First-principles data

When a neutral Au vacancy (next to 6 Ag, 3 Au and 3 Sn) in Au3Ag4Sn2 (C2/m) (36-atom cell, from the pure elements) is calculated with DFT-PBEsol, the ΔE_f is 0.54 eV.

We ran HSE12s on tungsten substituting for aluminum (WAl) in Nb₂AlC MAX phase (P6₃/mmc, hexagonal) (sublattice concentration 1/8) and found that its DOS near E_F (about ±0.4 eV) is 0.339 states/eV per atom.

We ran DFT-PBEsol on a (001) slab of Cs₂CaF₄ (I4/mmm, tetragonal) (22.1 Å thick) and found that its ionization potential is 6.06 eV.

When Ti3SnC (P4/mbm) is calculated with DFT-HSE06, the DOS near E_F (about ±0.2 eV) is 0.584 states/eV per atom.

When BaSrCa4O6 (C2/m) is calculated with MACE-MPA-0 (machine-learned potential), the Hill shear modulus is 56.85 GPa, the VRH Young's modulus is 140.7 GPa, the highest phonon frequency at q = 0 for the cell used in the calculation is 467.1 1/cm, the ΔH_mix relative to SrCa₂O₃ (P3̄m1) and BaCa₂O₃ (P3̄m1) is 9.155 meV/atom, the Poisson's ratio ν_H in the Hill approximation is 0.238 and the longitudinal sound velocity v_l (polycrystalline) is 6.285 km/s.

When a (110) slab of SrHN (I4mm, tetragonal) (15.9 Å thick) is calculated with DFT-r2SCAN, the computed band gap is 1.38 eV.

We ran DFT-r2SCAN on a (100) slab of Fe₂Ni (Pnma, orthorhombic) (10.0 Å thick) and found that its DOS near E_F (about ±0.2 eV) is 0.715 states/eV per atom, its spin polarization near E_F is -60.56 % and its largest atomic spin magnetic moment is 3.168 μB.

When Cr3MoFe2 (Amm2) is calculated with MACE-MPA-0 (machine-learned potential), the heat of formation is 0.10 eV/atom.